With r2SCAN with HSE06 band edges, we obtain for the point defect Al_i in ferroelectric orthorhombic HfO2 (Δμ_i = 0 for all elements, relative to the elemental phases) (remark: a lower state may be missing; not checked against measurements) a formation energy with Fermi level in mid gap of 0.69 eV and a most stable charge with Fermi level in mid gap of 3 e. Calculations on the bond scission of adsorbed MoOI that gives MoO* and I* on molybdenum (321) with RPBE//rev-vdW-DF2 (remark: an earlier saddle may be higher) yield an activation barrier from the adsorbed reactant of 0.06 eV.